## amorphous In-Zn-O with In:Zn = 1:5, Zn atom (neighbours O at 2.00, 2.02 and 2.08 Å; H at 1.67 Å; nearest metal Zn at 2.58 Å; 1.67 Å from the defect) at an O vacancy holding one H (charge -1; as H on metal; the missing O was bonded to 4 Zn; nearest metals Zn at 1.7 Å, Zn at 1.8 Å, Zn at 1.9 Å, Zn at 2.1 Å and Zn at 3.2 Å)
DFT-r2SCAN results
remark: not checked against measurements; a learned potential made the glass; it may ionize in a larger cell; metals trap two of the electrons, and in HSE06 such forms are almost never as stable as charge +1; without the cell's charged background, about 0.2 eV higher per unit of positive charge; with the core hole its sign may differ
initial-state Zn 1s binding energy relative to the average for zinc in the defect-free film: 0.55 eV
Zn 1s binding energy shift without final-state effects, relative to the same atom in the absence of the defect: 0.59 eV

## amorphous InGaZnO_x (In/Ga/Zn molar ratio 10/1/1), Zn atom (bonded to 4 O and 1 H; to 5 O without the defect; 1.87 Å from the defect) at an O vacancy with one H 3.6 Å away (charge -1; as H on metal; the missing O was bonded to 3 In and 1 Zn; the metals nearest to the vacant site are In at 1.7 Å, In at 2.0 Å, In at 2.3 Å, In at 3.5 Å and In at 3.9 Å)
DFT-r2SCAN results
remark: not checked against measurements; a learned potential made the glass; it may ionize in a larger cell; metals trap two of the electrons, and in HSE06 such forms are almost never as stable as charge +1; without the cell's charged background, about 0.2 eV higher per unit of positive charge; with the core hole its sign may differ
initial-state Zn 1s binding energy relative to the average for zinc in the defect-free film: 0.48 eV
Zn 1s binding energy shift without final-state effects, relative to the same atom in the absence of the defect: 0.51 eV

## amorphous Ga-Zn oxide (Ga:Zn = 1:5), Zn atom (bonded to 4 O; 3.74 Å from the defect) at an O vacancy (charge +2; the missing O was bonded to 2 Ga and 1 Zn; nearest metals Zn at 2.3 Å, Ga at 2.9 Å, Ga at 2.9 Å, Zn at 3.0 Å and Zn at 3.2 Å)
DFT-r2SCAN results
remark: not checked against measurements; a learned potential made the glass; includes a lasting rearrangement of the glass; without the cell's charged background, about 0.2 eV higher per unit of positive charge; with the core hole its sign may differ
initial-state Zn 1s binding energy relative to the average for zinc in the defect-free film: 0.56 eV
Zn 1s binding energy shift without final-state effects, relative to the same atom in the absence of the defect: 0.32 eV

## amorphous InGaZnO_x (In/Ga/Zn molar ratio 2/1/3), Zn atom (bonded to 4 O; 2.92 Å from the defect) at an O vacancy with two H 3.6 and 3.9 Å away (charge +2; as one H on metal and a hydroxyl; the missing O was bonded to 1 In and 3 Zn; the metals nearest to the vacant site are Zn at 1.7 Å, Zn at 2.2 Å, Zn at 2.2 Å, In at 2.5 Å and Zn at 3.0 Å)
DFT-r2SCAN results
remark: not checked against measurements; a learned potential made the glass; without the cell's charged background, about 0.2 eV higher per unit of positive charge; with the core hole its sign may differ
initial-state Zn 1s binding energy relative to the average for zinc in the defect-free film: 0.56 eV
Zn 1s binding energy shift without final-state effects, relative to the same atom in the absence of the defect: 0.04 eV

## amorphous InGaZnO_x (In/Ga/Zn molar ratio 3/2/1), Zn atom (bonded to 5 O; 2.64 Å from the defect) at an O vacancy holding one H (charge -1; as H on metal; the missing O was bonded to 1 In, 2 Ga and 1 Zn; nearest metals Ga at 1.8 Å, In at 1.9 Å, Ga at 2.3 Å, Zn at 2.3 Å and Ga at 3.5 Å)
DFT-r2SCAN results
remark: not checked against measurements; a learned potential made the glass; metals trap two of the electrons, and in HSE06 such forms are almost never as stable as charge +1; without the cell's charged background, about 0.2 eV higher per unit of positive charge; with the core hole its sign may differ
initial-state Zn 1s binding energy relative to the average for zinc in the defect-free film: -0.10 eV
Zn 1s binding energy shift without final-state effects, relative to the same atom in the absence of the defect: -0.08 eV

## amorphous In-Zn-O with In:Zn = 2:1, Zn atom (bonded to 4 O; to 5 O without the defect; 2.33 Å from the defect) at interstitial H (charge -1; as a hydroxyl; nearest metals Zn at 2.3 Å, In at 2.5 Å, In at 2.7 Å, In at 2.8 Å and In at 2.9 Å)
DFT-r2SCAN results
remark: not checked against measurements; a learned potential made the glass; it may ionize in a larger cell; metals trap two of the electrons, and in HSE06 such forms are almost never as stable as charge +1; without the cell's charged background, about 0.2 eV higher per unit of positive charge; with the core hole its sign may differ
initial-state Zn 1s binding energy relative to the average for zinc in the defect-free film: -0.01 eV
Zn 1s binding energy shift without final-state effects, relative to the same atom in the absence of the defect: 0.02 eV

## amorphous In-Ga-Zn oxide (In:Ga:Zn = 5:1:6), Zn atom (bonded to 4 O; 2.45 Å from the defect) at an O vacancy holding two H (charge 0; as two H on metals; the missing O was bonded to 1 In and 2 Zn; nearest metals Zn at 1.9 Å, In at 2.1 Å, Zn at 2.1 Å, Zn at 2.8 Å and Zn at 3.0 Å)
DFT-r2SCAN results
remark: not checked against measurements; a learned potential made the glass; includes a lasting rearrangement of the glass; with the core hole its sign may differ
initial-state Zn 1s binding energy relative to the average for zinc in the defect-free film: -0.22 eV
Zn 1s binding energy shift without final-state effects, relative to the same atom in the absence of the defect: -0.18 eV

## amorphous In-Zn-O with In:Zn = 1:3, Zn atom (neighbours O at 1.99, 2.00 and 2.02 Å; H at 1.55 Å; nearest metal Zn at 2.93 Å; 1.55 Å from the defect) at interstitial H (charge -1; as H on metal; nearest metals Zn at 1.5 Å, Zn at 1.8 Å, Zn at 2.1 Å, Zn at 2.7 Å and Zn at 3.1 Å)
DFT-r2SCAN results
remark: not checked against measurements; a learned potential made the glass; usually not the lowest form at this charge; without the cell's charged background, about 0.2 eV higher per unit of positive charge; with the core hole its sign may differ
initial-state Zn 1s binding energy relative to the average for zinc in the defect-free film: 0.34 eV
Zn 1s binding energy shift without final-state effects, relative to the same atom in the absence of the defect: 0.11 eV